Calculated properties

formula; symmetry; system; method; result
Ga2InSe4; No. 111; +2.4% biaxial strain in the (100) plane, other dimensions held; LDA; N(E) within ~0.2 eV of EF 0.328 states/eV per atom
Ba2Cd4CuIr; No. 38; -; r2SCAN; N(E) within ~0.2 eV of EF 0.477 states/eV per atom
Co2VY2; No. 71; on the lattice of Y2TaCo2; vdW-DF-cx; N(E) within ~0.2 eV of EF 1.247 states/eV per atom
Cu2PtSc2; No. 139; -1.6% uniaxial strain along [110]; HSE06; N(E) within ~0.2 eV of EF 0.342 states/eV per atom
Ba2NbO6Ti; No. 123; +3.38% shear strain between [100] and [001]; PBEsol; "N(E) within ~0.2 eV of EF 0.204 states/eV per atom; E_strained − E_unstrained 4.762 meV/atom; shear stress τ 3.461 GPa"
Al3Cu3Ru; No. 160; -; PBEsol; N(E) within ~0.2 eV of EF 0.553 states/eV per atom
PtAg3; Pm-3m; -; PBEsol; "N(E) within ~0.2 eV of EF 0.298 states/eV per atom; mean magnitude of the group velocity on the Fermi surface 8.173 10⁵ m/s"
Sr2AgCd; P21/m; -; WC; N(E) within ~0.2 eV of EF 0.682 states/eV per atom
Ge2PtRuSi2; No. 166; -; WC; N(E) within ~0.2 eV of EF 0.439 states/eV per atom
Co2Ta; No. 227; at 12 GPa; rev-vdW-DF2; "N(E) within ~0.2 eV of EF 1.465 states/eV per atom; maximum local spin moment 0.004 Bohr magnetons"
La3ZnN; P4/mmm; -; r2SCAN; N(E) within ~0.2 eV of EF 0.881 states/eV per atom
platinum monogermanide; No. 194; -; optB88-vdW; "N(E) within ~0.2 eV of EF 0.475 states/eV per atom; mean magnitude of the group velocity on the Fermi surface 7.951 10⁵ m/s"